First-principles data

interstitial B at the coincidence interface of Si-terminated CoSi2(111) with two sheets of graphene, most stable interstitial site that displaces no host atom, one solute atom per 1.10 nm², matched at 3:7 surface cells, rotated by 10.9°, graphene strained by 0.1% and 0.1% by r²SCAN+rVV10 (remark: not checked against measurements; an idealized interface, with no sites tried inside the graphene; it's nearly two separate defects in one place) => segregation energy from its most stable form, which pushes one Co off its site into an interstice, in bulk CoSi2 (negative if bound) -0.17 eV